Calculated properties

| formula | symmetry | system | theory | remark | result |
|---|---|---|---|---|---|
| FePtNi2 intermetallic | I4/mmm, tetragonal | (100) surface, 3.6 Å thick | BEEF-vdW | - | density of states within about 0.2 eV of the Fermi level 1.127 states/eV per atom; spin polarisation near the Fermi level -60.73 %; largest spin moment on one atom 3.089 μB |
| LaY2Ir7Cu2 | C2/m | Ca substituting for Y, 1 in 6 | GGA-PBEsol | - | substitution energy 1.15 eV |
| dysprosium silver telluride DyAgTe2 | P-421m, tetragonal | (100) surface, 3.5 Å thick | GGA-PBEsol | - | magnetic moment 1.21 μB per atom |
| ordered In0.5Ga0.5N | Pc, monoclinic | nitrogen-site carbon (site 3 of 4), 1 of 16 replaced | r²SCAN | - | substitution energy 3.30 eV |
| infinite-layer FeCaO2 | P4/mmm, tetragonal | - | r2SCAN+SOC | - | density of states within about 0.4 eV of the Fermi level 0.604 states/eV per atom; largest spin moment on one atom 3.669 μB; largest orbital moment on one atom, in size 0.094 μB |
| hafnium molybdenum nitride HfMoN2 | Pnma, orthorhombic | (010) surface, 7.5 Å thick | rev-vdW-DF2 | - | density of states within about 0.2 eV of the Fermi level 0.404 states/eV per atom |
| HgCd2Se2Te | Imm2, orthorhombic | (010) surface, 11.1 Å thick | HSE12+SOC | - | electron affinity 4.19 eV |
| Ta2GaC MAX phase | P63/mmc | Y substituting for Ta, 1 in 16 | GGA-PBEsol | - | substitution energy 0.42 eV |
| ordered Cd0.25Zn0.75Se | Amm2, orthorhombic | selenium-site antimony (next to 2 Cd and 2 Zn), 1 of 16 replaced | r²SCAN | - | net spin moment of the cell 1 μB; largest spin moment on one atom 0.256 μB |
| ordered In0.2Ga0.2Al0.6P | R3m, rhombohedral | (11-20) surface, 5.9 Å thick | r²SCAN | - | mean distance to the nearest neighbour 2.352 Å; distance between the film's outermost nuclei 4.668 Å; shortest distance between two atoms 2.306 Å |
| RhRu3Ni2 intermetallic | Pm, monoclinic | - | GGA-PBEsol | doubtful: it relaxed to a cell whose proportions differ from the given one's by over 8% | density of states within about 0.4 eV of the Fermi level 1.320 states/eV per atom |
| RhPdNiAl intermetallic | F-43m, cubic | (110) surface, 4.2 Å thick | GGA-PBEsol | - | theoretical band gap 0.00 eV |
| chromium cobalt carbide Cr2CoC | Pnma, orthorhombic | (010) surface, 9.7 Å thick | PBEsol+DMFT | - | theoretical band gap 0.00 eV |
| ordered Ta1.5Nb0.5VC3 | P4mm, tetragonal | - | GGA-PBEsol | - | density of states within about 0.4 eV of the Fermi level 0.449 states/eV per atom |
| iron aluminum silicide Fe5AlSi4 | P4/mmm, tetragonal | - | GGA-PBEsol | - | lowest optical phonon at the zone centre (negative if imaginary) 90.86 cm⁻¹ |
| barium ruthenium oxide BaRu2O6 | Pbam, orthorhombic | (100) surface, 9.0 Å thick | vdW-DF-cx | - | work function 4.83 eV |
| damiaoite (In2Pt) | - | (311) surface, 9.6 Å thick | GGA-PBEsol | - | work function 4.43 eV |
| SnGa3Al2Ag2Ba2 | C2, monoclinic | - | GGA-PBEsol | - | volume 23.2 Å³ per atom |
| Y3Ag3SnSe8 | R-3m | neutral Y-on-Ag antisite, 30-atom cell, from the pure elements | PET-OMat-S+D3(BJ) (machine-learned potential) | - | formation energy -4.58 eV |
| LaPdSn2 intermetallic | Cmcm, orthorhombic | (100) surface, 6.7 Å thick | r²SCAN | - | work function 3.76 eV |
| BaCu2Al3 intermetallic | Cmcm, orthorhombic | - | r²SCAN | - | density of states within about 0.4 eV of the Fermi level 0.262 states/eV per atom |
| copper phosphide CuP4 | P21/c, monoclinic | (010) surface, 4.8 Å thick | r2SCAN+D3(BJ)-ATM | - | density of states within about 0.2 eV of the Fermi level 0.420 states/eV per atom |
| In8Sn | I4/mmm | - | r²SCAN | - | density of states within about 0.2 eV of the Fermi level 0.424 states/eV per atom |
| TiNb3Ga2 intermetallic | - | (010) thin film, ca. 13 Å thick, in the ordered crystal's own setting, outermost Ga sites occupied by Al | GGA-PBEsol | - | density of states within about 0.2 eV of the Fermi level 1.000 states/eV per atom |